Computed values

Q: What does HSE06 give for BaSrYSbO6 (F-43m, #216)?
A: The calculated least direct gap is 5.71 eV.

Task: estimate the HSE06 result for NaPOS2 (P21).
Answer: calculated least direct gap 5.20 eV

Q: What does HSE06 give for Ag(NH3)Br (P21/m)?
A: The calculated least direct gap is 3.77 eV.

Task: estimate the HSE06 result for Na2ZnNCl (P4/mmm, #123).
Answer: calculated least direct gap 3.52 eV

Task: estimate the HSE06 result for BaMg2Sb2 (I4/mmm, #139).
Answer: calculated least direct gap 1.20 eV

Task: estimate the HSE06 result for Li3BaCd2P3 (P63/mmc, #194).
Answer: calculated least direct gap 1.37 eV

Q: What does HSE06 give for ScBO3 (C2/c)?
A: The calculated least direct gap is 6.29 eV.

Q: What does HSE06 give for SrCaTi2O6 (Ama2, #40)?
A: The calculated least direct gap is 3.64 eV and the density is 4.59 g/cm³.

Task: estimate the r2SCAN+rVV10 result for NaLaOsH6 (P3m1, #156).
Answer: calculated least direct gap 1.45 eV

Q: What does HSE06 give for PON (I212121)?
A: The calculated least direct gap is 7.22 eV, the density is 2.67 g/cm³ and the energy above competing phases is -55 meV/atom.

Task: estimate the HSE06 result for tetragonal scheelite BiVO4 (I41/a, #88).
Answer: calculated least direct gap 3.33 eV

Task: estimate the r²SCAN result for Bi6UO12 (R-3, #148).
Answer: calculated least direct gap 1.93 eV

Task: estimate the HSE06 result for Sb2O2(SO4) (C2, #5).
Answer: calculated least direct gap 5.34 eV

Q: What does HSE06 give for Li2SrNb2O7 (I4/mmm, #139)?
A: The calculated least direct gap is 3.53 eV, the density is 4.71 g/cm³ and the energy above competing phases is 10 meV/atom.

Task: estimate the HSE06 result for SrMg2WN4 (I-42m).
Answer: calculated least direct gap 4.10 eV

Task: estimate the HSE06 result for HgAlF4 (P-1).
Answer: calculated least direct gap 4.52 eV and calculated band gap with spin-orbit coupling 4.36 eV

Q: What does HSE06 give for Zn2Al3Sb3Te2 (C2, #5)?
A: The calculated least direct gap is 2.21 eV.

Task: estimate the HSE06 result for PbCN2 (C2/m, #12).
Answer: calculated least direct gap 2.88 eV

Q: What does HSE06 give for Pb2MgWO6 (R-3, #148)?
A: The calculated least direct gap is 3.98 eV.

Q: What does r2SCAN+rVV10 give for NaLi2NbSe4 (P-1, #2)?
A: The calculated least direct gap is 1.67 eV.

Q: What does HSE06 give for In3TaTe4 (I-43m, #217)?
A: The calculated least direct gap is 1.48 eV.

Task: estimate the HSE06 result for KGaH2 (Cmcm, #63).
Answer: calculated least direct gap 1.80 eV

Task: estimate the HSE06 result for K2Sc2Se3S (Pm, #6).
Answer: calculated least direct gap 2.35 eV

Q: What does HSE06 give for Na3PaTe4 (I-43m, #217)?
A: The calculated least direct gap is 1.43 eV.

Task: estimate the HSE06 result for Ag2ZnP2O7 (P42/mnm, #136).
Answer: calculated least direct gap 4.04 eV

Q: What does HSE06 give for MgGa2As2Se2S2 (P-3m1)?
A: The calculated least direct gap is 1.32 eV.

Q: What does HSE06 give for KSbTe2 (R-3m, #166)?
A: The calculated least direct gap is 1.66 eV.

Q: What does HSE06 give for Ba2TiO4 (I4/mmm)?
A: The calculated least direct gap is 3.51 eV, the density is 6.04 g/cm³ and the energy above competing phases is 37 meV/atom.
Experiment gives Ba2TiO4 (P21/c) a density of 5.3 g/cm³ (pycnometric).

Task: estimate the HSE06 result for Ra3Ho4O9 (R32, #155) (remark: 4f levels left out).
Answer: calculated least direct gap 4.37 eV

Task: estimate the HSE06 result for AlO(OH) (P63mc, #186).
Answer: calculated least direct gap 8.06 eV

Q: What does HSE06 give for InSCl (R3m, #160)?
A: The calculated least direct gap is 3.40 eV.

Task: estimate the PBEsol result for SnClF (P4/nmm, #129).
Answer: calculated least direct gap 2.71 eV